DFT results

According to DFT (r2SCAN), trigonal Na$_{2}$SnCl$_{6}$ (sodium chlorostannate) (P$\bar{3}$1m) has an average high-frequency dielectric constant of 2.849 and a mean long-wavelength refractive index of 1.688.
At the DFT (r2SCAN) level, zinc-blende GaAs (F-43m) shows a lattice parameter a of 5.667 Å, a D$_{calc}$ of 5.279 g/cm3, a mean distance to the closest neighbouring atom of 2.454 Å, a minimum first-shell coordination distance d$_{min}$ of Ga of 2.454 Å and a distance from gallium to the furthest atom in its first coordination sphere of 2.454 Å. Measurements on it find a = 5.653 Å (zincblende, table headed low temperature) and a density of 5.316 g/cm³ (zincblende, 300 K).
At the HISS level, orthorhombic Ga$_{2}$NSb (Pmc2$_{1}$) (+2.4% uniaxial strain along [100]) shows a density of states within about 0.2 eV of the Fermi energy of 0.087 states/eV per atom, a strain energy per atom of 4.315 meV/atom and a uniaxial normal stress (compression negative) of 3.097 GPa.
At the DFT (r2SCAN) level, orthorhombic Mg$_{3}$SSe$_{2}$ (Immm) shows an incompressibility of 71 GPa.
At the PET-OMat-S (machine-learned potential) level, NaCuS (P-6m2) (remark: without LO-TO splitting) shows an ω$_{max}$(Γ) of 265 cm⁻¹.
According to SevenNet-l3i5 (machine-learned potential), SrRh2B2N (I4/mmm) (at 2.5 GPa) (remark: without LO-TO splitting) has an ω$_{max}$(Γ) of 1102 cm⁻¹.
At the HISS level, tetragonal Mg$_{3}$Se$_{5}$Zn$_{2}$ (I$\bar{4}$m2) (+3% uniaxial strain along [110]) shows a calculated electronic band gap of 3.3 eV.
At the DFT (r2SCAN) level, GaAl3N3P (Amm2) shows a Debye temperature from elastic wave velocities of 710.0 K.
At the PET-MAD-S 1.6 (machine-learned potential) level, BaZrN2 (P4/nmm) shows a formation energy per atom of -1.6 eV/atom.
According to DFT (r2SCAN), RuAl (Cmme) has a D$_{calc}$ of 7.738 g/cm3, a mean distance to the closest neighbouring atom of 2.576 Å, a lattice parameter a of 5.137 Å, a cell parameter along the b axis of 8.159 Å, a unit cell dimension c of 5.245 Å and an average of the 12 shortest interatomic distances from the Ru site of 2.712 Å. Experimentally, RuAl (CsCl type (B2), Pm-3m) has a density of 7.87 g/cm³ (theoretical density).
At the DFT-PBEsol level, monoclinic SrAs$_{3}$ (strontium triarsenide) (C2/m) (on the lattice of BaAs3) (remark: without LO-TO splitting) shows an ω$_{max}$(Γ) of 224 cm⁻¹.
According to vdW-DF-C09, tetragonal BIrNi$_{2}$Zn (P4/mmm) has a density of states within about 0.2 eV of the Fermi energy of 0.263 states/eV per atom.
At the PET-OMat-S (machine-learned potential) level, orthorhombic GeHf$_{2}$O$_{8}$Sn (Cmm2) shows an arithmetic mean of the Voigt and Reuss shear moduli of 96.92 GPa, a Hill Young's modulus E$_{H}$ of 249.8 GPa, an isotropic Poisson ratio (VRH) of 0.288, a polycrystalline P-wave velocity of 6.448 km/s, an isotropic aggregate V$_{S}$ of 3.516 km/s and a Debye temperature from elastic wave velocities of 510.8 K.
According to DFT (LDA), trigonal C$_{4}$HfMoSi$_{2}$ (P3m1) has an average volume per atom of 12 Å3/atom.
According to PBEsol+DMFT, orthorhombic Ag$_{3}$Au$_{2}$In$_{2}$Ni (C222) has a long-time d-shell moment in the paramagnet (maximum over sites) of 0.178 Bohr magnetons, a maximum instantaneous local moment of a d shell of 0.976 Bohr magnetons and a quasiparticle mass enhancement factor m*/m$_{b}$ of 1.361.
According to hybrid DFT (HSE06), Bi3Ga2AlRb3H3 (R3) has a formation energy per atom of -0.3 eV/atom.
According to SevenNet-l3i5+D3(BJ) (machine-learned potential), tetragonal BaCd$_{2}$La$_{4}$O$_{10}$Sr (I422) has an arithmetic mean of the Voigt and Reuss shear moduli of 20.83 GPa, a Hill Young's modulus E$_{H}$ of 58.06 GPa, a C$_{11}$ of 142.1 GPa, a C$_{12}$ of 62.45 GPa, a C$_{13}$ of 53.69 GPa and a C$_{33}$ of 197.5 GPa.
At the DFT (r2SCAN) level, tetragonal SnTeTl$_{2}$ (I$\bar{4}$2d) (remark: without LO-TO splitting) shows an ω$_{max}$(Γ) of 160 cm⁻¹.
At the hybrid DFT (HSE06) level, monoclinic GaI$_{4}$NaRb$_{2}$ (P2/m) (on the lattice of K2NaGaI4) shows a calculated min. direct gap of 3.835 eV.
According to DFT (r2SCAN), triclinic B$_{2}$OPbS$_{5}$Zr (P1) has an electron band mass of 0.56 m_e.
According to PET-OMat-S (machine-learned potential), tetragonal Au$_{2}$In$_{3}$Sb (P$\bar{4}$m2) has a wavenumber of the lowest-lying optical phonon at the Brillouin zone centre (negative if imaginary) of 35.32 cm⁻¹.
At the DFT-PBEsol level, Na3VO4 (P-43m) (remark: doubtful) shows an electron band mass of 2.62 m_e.
At the r2SCAN+SOC level, Ca4La3YZn4 (Cm) shows a formation energy per atom of -0.2 eV/atom.
According to PET-OMAD-S (machine-learned potential), tetragonal AgAu$_{3}$Mg$_{2}$Y$_{2}$ (I4mm) has an arithmetic mean of the Voigt and Reuss shear moduli of 29.59 GPa, a Hill Young's modulus E$_{H}$ of 78.65 GPa, a maximum phonon frequency at Γ (simulation cell) of 235.4 cm⁻¹, a formation energy referenced to the P4/mmm phases of MgYAu$_{2}$ and MgYAg$_{2}$ of -6.494 meV/atom, an isotropic Poisson ratio (VRH) of 0.329 and a polycrystalline P-wave velocity of 3.478 km/s.